Calculated properties

Al2SiO5 in the amorphous state, reaction Al-O + H2 → Al-H + H-O of one molecule with one Al-O bond, single representative site, originally r(Al–O) = 1.76 Å, 4 O on the target Al, 3 Al on the leaving O, angles to the bond 114°/128°, molecule alongside prior to reaction by r2SCAN+rVV10 (remark: a learned potential made the glass) => Bader charge of the attacked Al 2.49 e, Bader charge of the leaving O -1.66 e, Bader charge of the molecule's attacking H -0.03 e, Bader charge of the transferred H 0.02 e